First-principles data

Compound; Symmetry; System; Method; Remark; Result
Rh3La4; #220; Cu at infinite dilution; DFT (r2SCAN); "it replaces Rh; with a chemical potential of -1.44 eV for the replaced atom"; heat of solution from its element -0.16 eV
SrPdSn3; I4mm; dilute Se solute; DFT (r2SCAN); "it replaces Sn; with a chemical potential of -0.09 eV for the replaced atom"; heat of solution from its element -0.75 eV
Pt3NiSi4; #11; Sr at infinite dilution; DFT (r2SCAN); "it replaces Si; with a chemical potential of -0.37 eV for the replaced atom"; heat of solution from its element 0.97 eV
Ir3CaSi7; #167; Ag at infinite dilution; DFT (r2SCAN); "it replaces Ir; with a chemical potential of -2.0 eV for the replaced atom"; heat of solution from its element 0.86 eV
Pd; Fm-3m; dilute Ru solute; DFT (r2SCAN); it replaces Pd; "heat of solution from its element 0.40 eV; heat of solution at saturation 0.40 eV; change of volume -0.1 Å³ per solute atom; solute moment 2.4 μB"
Pd3S; #63; Cu at infinite dilution; DFT (r2SCAN); "it replaces Pd; with a chemical potential of -0.06 eV for the replaced atom"; heat of solution from its element 0.13 eV
In4PdSr; #63; V at infinite dilution; DFT (r2SCAN); "it replaces Pd; with a chemical potential of -1.14 eV for the replaced atom"; heat of solution from its element 1.09 eV
delta-AuSn; P63/mmc; dilute W solute; DFT (r2SCAN); "it replaces Au; with a chemical potential of -0.21 eV for the replaced atom"; heat of solution from its element 2.14 eV
Mn23C6; #225; Bi at infinite dilution; DFT (r2SCAN); "it replaces Mn; with a chemical potential of -0.07 eV for the replaced atom"; heat of solution from its element 2.26 eV
PdCo; #63; Mn at infinite dilution; DFT (r2SCAN); "it replaces Co; with a chemical potential of 0.0 eV for the replaced atom"; heat of solution from its element -0.83 eV
hcp hafnium; #194; Ni at infinite dilution; DFT (r2SCAN); it replaces Hf; "heat of solution from its element 0.78 eV; heat of solution at saturation 1.78 eV; change of volume -12.8 Å³ per solute atom"
Pb3Yb5; #193; La at infinite dilution; DFT (r2SCAN); "it replaces Yb; with a chemical potential of -0.55 eV for the replaced atom"; heat of solution from its element -0.82 eV
iron monoaluminide (FeAl); #123; Zn at infinite dilution; DFT (r2SCAN); "it replaces Fe; with a chemical potential of -0.19 eV for the replaced atom"; heat of solution from its element 0.25 eV
MoTi5N6; #12; Si at infinite dilution; DFT (r2SCAN); "it replaces Ti; with a chemical potential of -2.8 eV for the replaced atom"; heat of solution from its element 0.62 eV
hexagonal Mn3Ge; -; Ag at infinite dilution; DFT (r2SCAN); "it replaces Ge; with a chemical potential of -0.48 eV for the replaced atom"; heat of solution from its element 0.72 eV
L10 CoPt; P4/mmm; dilute Zr solute; DFT (r2SCAN); "it replaces Co; with a chemical potential of -0.1 eV for the replaced atom"; heat of solution from its element -2.46 eV
W7Ta; #123; Al at infinite dilution; DFT (r2SCAN); "it replaces Ta; with a chemical potential of -0.45 eV for the replaced atom"; heat of solution from its element 0.23 eV
titanium trialuminide (TiAl3); #139; La at infinite dilution; DFT (r2SCAN); "it replaces Ti; with a chemical potential of -1.75 eV for the replaced atom"; heat of solution from its element 0.64 eV
Al4Sr; #139; Ru at infinite dilution; DFT (r2SCAN); "it replaces Al; with a chemical potential of -0.2 eV for the replaced atom"; heat of solution from its element -0.94 eV
Ni4HfP2; #136; dilute P-site N; DFT (r2SCAN); with a chemical potential of -1.81 eV for the replaced atom; heat of solution from its element 0.78 eV
GaCo2Y6; #71; Cu at infinite dilution; DFT (r2SCAN); "it replaces Ga; with a chemical potential of -1.67 eV for the replaced atom"; heat of solution from its element -0.61 eV
δ-niobium nitride; -; Si at infinite dilution; DFT (r2SCAN); "it replaces Nb; with a chemical potential of -0.69 eV for the replaced atom"; heat of solution from its element 0.58 eV
Cd3Er; #63; Ir at infinite dilution; DFT (r2SCAN); "it replaces Cd; with a chemical potential of -0.17 eV for the replaced atom"; heat of solution from its element -0.51 eV
Al7Cu16Tm6; #225; Ru at infinite dilution; DFT (r2SCAN); "it replaces Cu; with a chemical potential of -0.22 eV for the replaced atom"; heat of solution from its element -0.35 eV
Re3As7; #229; Cu at infinite dilution; DFT (r2SCAN); "it replaces As; with a chemical potential of 0.0 eV for the replaced atom"; heat of solution from its element -1.20 eV
Fe4ZrP2; #136; Mn at infinite dilution; DFT (r2SCAN); "it replaces Fe; with a chemical potential of -0.03 eV for the replaced atom"; heat of solution from its element 0.09 eV
Ni16Ti6Si7 G-phase; -; dilute Si-site B; DFT (r2SCAN); with a chemical potential of -1.51 eV for the replaced atom; heat of solution from its element -0.43 eV
Ti8AlC4; I4/m; dilute Fe solute; DFT (r2SCAN); "it replaces Al; with a chemical potential of -0.95 eV for the replaced atom"; heat of solution from its element 0.82 eV
Ta9Co2S6; #189; Si at infinite dilution; DFT (r2SCAN); "it replaces Co; with a chemical potential of -0.43 eV for the replaced atom"; heat of solution from its element -1.27 eV
tungsten digermanide (WGe2); #139; Zr at infinite dilution; DFT (r2SCAN); "it replaces W; with a chemical potential of 0.0 eV for the replaced atom"; heat of solution from its element -1.20 eV
E-phase NiTiSi; -; dilute Si-site B; DFT (r2SCAN); with a chemical potential of -1.8 eV for the replaced atom; heat of solution from its element -0.79 eV
Pd8Te; #139; Sn at infinite dilution; DFT (r2SCAN); "it replaces Te; with a chemical potential of -1.25 eV for the replaced atom"; heat of solution from its element -2.29 eV